{"compound": "Li2PaWO6", "space_group": "P-1", "method": "r2SCAN", "enthalpy of formation [eV/atom]": -2.79}
{"compound": "ScPtGe", "space_group": "P-62m", "method": "r2SCAN", "imaginary part of the interband dielectric function at 3 eV": 21, "imaginary part of the interband dielectric function at 5 eV": 8.6}
{"compound": "ordered W0.5Mo0.5Mn2", "space_group": "F-43m", "method": "r2SCAN", "Vzz(W) [×10²¹ V/m²]": 4.35, "EFG asymmetry parameter η at the W site": 0.11, "Vzz(Mo) [×10²¹ V/m²]": 3.19, "EFG asymmetry parameter η at the Mo site": 0.04, "Mo quadrupolar coupling constant CQ (absolute value) [MHz]": 1.70, "highest NQR transition frequency for Mo [MHz]": 0.508}
{"compound": "BaFe2AsP", "space_group": "I4mm", "method": "r2SCAN", "bulk/shear modulus ratio": 1.53, "longitudinal sound velocity vL [km/s]": 4.50, "vt [km/s]": 2.66, "average acoustic velocity [km/s]": 2.94, "Debye temperature [K]": 321, "minimum lattice thermal conductivity [W/(m·K)]": 0.73}